[PBEsol] Fe₃RuPt₈ (C2/m, No. 12) (remark: not the ground state): mean Ru–neighbor distance (12 nearest neighbors) = 2.672 Å, mean Fe–neighbor distance (12 nearest neighbors) = 2.667 Å
[r2SCAN] IrRu (C2/m, No. 12): mean Ru–neighbor distance (12 nearest neighbors) = 2.695 Å, mean Ir–neighbor distance (12 nearest neighbors) = 2.697 Å
[r2SCAN] TiCrRu₄Ir₂ (Cmmm, No. 65): mean Ru–neighbor distance (12 nearest neighbors) = 2.685 Å